Simulation summary

Within r2SCAN+rVV10, the magnesium interstitial in zinc-blende aluminium antimonide (remark: the guest may have taken a host atom's site) is found to have a nearest-neighbour Mg–Sb distance, charge state 0 of 2.63 Å.